DFT results

LAK predicts that Ti₂Ni₃Pd₃ (No. 21) (remark: doubtful: it includes the strain energy of another functional's geometry) has an E_f of -0.31 eV per atom.

rSCAN predicts that Hf2MoSi6 (C222) has an E_f of -0.44 eV per atom.

SevenNet-0 (machine-learned potential) predicts that YCoNiB₂ (No. 119) has an E_f of -0.58 eV per atom.

AM05 predicts that In6AlAs6Bi (R3m) (remark: doubtful: it includes the strain energy of another functional's geometry) has an E_f of -0.15 eV per atom.

optB88-vdW predicts that Sr₃SnSe₄ (No. 65) has an E_f of -1.90 eV per atom.

PET-OMAD-S (machine-learned potential) predicts that TiRu₆P₄ (No. 187) has an E_f of -0.69 eV per atom.

MACE-MPA-0 (machine-learned potential) gives InB3N2As2 (Amm2) an E_f of 0.15 eV per atom.

DFT (r2SCAN) predicts that SrCu₂Zn (No. 166) has an E_f of -0.16 eV per atom.

DFT (r2SCAN) gives NaLiHgSiSe₄ (No. 82) an E_f of -0.79 eV per atom.

DFT (r2SCAN) gives K2GeAs2 (Ibam) an E_f of -0.52 eV per atom.

DFT-PBEsol gives Ni₂AuAl (No. 123) an E_f of -0.41 eV per atom.

hybrid DFT (HSE06) gives Rh2Sb (P63/mmc) (remark: doubtful: it includes the strain energy of another functional's geometry) an E_f of -0.21 eV per atom.

r2SCAN+SOC predicts that Nb₃Ru₄Al (No. 139) has an E_f of -0.49 eV per atom.

SevenNet-0 (machine-learned potential) gives fluorite-type SnO₂ an E_f of -1.45 eV per atom. When SnO2 (tetragonal, P42/mnm) is measured, the formation enthalpy is -580.7 kJ/mol (298 K).

DFT-PBEsol gives RbAlSi (No. 194) an E_f of 0.01 eV per atom.

DFT (LDA) predicts that WMo₂Cr (No. 216) has an E_f of 0.05 eV per atom.

DFT-PBEsol predicts that PdTeSe (No. 31) has an E_f of -0.30 eV per atom.

SOGGA gives Cd4HgSeTe4 (I-4m2) an E_f of -0.32 eV per atom.

WC gives HfAg₂In (No. 225) (remark: doubtful: it includes the strain energy of another functional's geometry) an E_f of -0.08 eV per atom.

LAK gives C15 TaV₂ (remark: doubtful: it includes the strain energy of another functional's geometry) an E_f of -0.12 eV per atom.

DFT (LDA) gives FeSi₂ (No. 69) (remark: doubtful: it includes the strain energy of another functional's geometry) an E_f of -0.33 eV per atom. Experimentally, FeSi2 (β-lebeauite, Cmce) has a formation enthalpy of -19.4 kcal/mol, or -0.28 eV/atom (298 K).

AM05 predicts that TiSiCSn (No. 160) has an E_f of 0.58 eV per atom.

DFT-PBEsol predicts that SrMgSbH (No. 156) has an E_f of -0.69 eV per atom.

RPA@PBEsol gives Fe₂CoGe (No. 216) (remark: doubtful: it includes the strain energy of another functional's geometry) an E_f of -0.15 eV per atom.